Computed values

With r²SCAN, we obtain for Ti$_{10}$Nb$_{2}$Mo$_{4}$N$_{15}$ (space group I4/mmm, tetragonal) a density of 6.77 g/cm^3, an energy above the lowest-energy combination of other phases of 42 meV atom⁻¹, a cohesive energy (E$_{coh}$) of 6.46 eV/atom and a density of states at the Fermi energy of 0.46 per eV per atom. Calculations on NaLiNi$_{3}$Ga$_{5}$ (space group P4/nmm, tetragonal) with r2SCAN+rVV10 yield a compression modulus of 88 GPa. With r²SCAN, we obtain for Ba$_{4}$PbMo$_{5}$O$_{10}$F$_{20}$ (space group P1, triclinic) a hole self-trapping energy of 1.26 eV and a single-particle level of the hole polaron measured from the VBM of 3.14 eV. With r²SCAN, we obtain for the (010) surface of TaRhPt (space group Pnma) a specific surface energy of 2.02 J/m².